DFT results

- m-ZrO₂, Ca_Zr–Ga_Zr center: r2SCAN meta-GGA relative energy of the most stable configuration found at 4.56 Å separation (q = -3, closest pair set to zero) 0.16 eV
- GeO₂, Ar hopping between interstitial positions, α-quartz, neutral: RPA+ on HSE06's orbitals (remark: this method missed its lab check) activation energy for migration along [0 0 1] 0.25 eV
- Sn₃TeSe₈ (R3̄m, No. 166), Co_Sn defect, at the defect's most favorable μ limit: r²SCAN+rVV10 with HSE06 band edges ΔHf (EF = E_VBM + Eg/2) 0.54 eV
- Si₂ON₂ (Cmc2₁, No. 36), Taᵢ defect, at the defect's most favorable μ limit: r²SCAN with HSE06 band edges (remark: further charges may be stable) ΔHf (EF = E_VBM + Eg/2) 7.21 eV
- Bi12TiO20 (I23), interstitial H: r²SCAN with HSE06 band edges E(-1/+1) - E_VBM 2.85 eV, E_CBM - E(-1/+1) 0.67 eV
- (010) Ba₂TaN₃ surface (C2/c, No. 15), 2 Ba termination above 2 N, 2 Ba and 2 N, from the bulk band edges: HSE06 hybrid DFT EA -0.31 eV
- C6H24Ba2N2NiO24 (P-1): r²SCAN+U+rVV10 Ni magnetic moment 1.72 Bohr magnetons
- 2H-SiC (P6₃mc, No. 186), Al_Si defect: r²SCAN with HSE06 band edges E(-1/0) - E_VBM 0.16 eV, E_CBM - E(-1/0) 3.00 eV; vs lab value: SiC (6H, P63mc): defect level above the valence band 200 meV (for Al, acceptor, shallowest level), defect level above the valence band 240 meV (for Al, 298 K, acceptor)